Computed values

The (100) surface of LaRhSiN in P4/nmm (7.9 Å film) was studied in r2SCAN meta-GGA, where its mean nearest-neighbour (NN) spacing equals 2.068 angstrom, its slab thickness between the outermost nuclei equals 6.163 angstrom and its minimum atomic pair distance r_min equals 1.767 angstrom. Within vdW-DF-cx, Sn substituting for As in NaH4AsO5 in P21/m (1 in 4) is found to have a total spin moment per cell of 1 μB and a largest local magnetic moment (spin contribution) of 0.678 μB. Within r2SCAN meta-GGA, Sn2Si6C2Ge5P in Cm (far pair) is found to have a mean density of states in a window of roughly ±0.4 eV centred on EF of 0.152 states/eV per atom and a binding energy Eb of the defect pair (negative for attraction) of 0.350 eV. Pt3NbCa2Ge4 in C222 was studied in r2SCAN meta-GGA, where its mean density of states in a window of roughly ±0.4 eV centred on EF equals 0.414 states/eV per atom.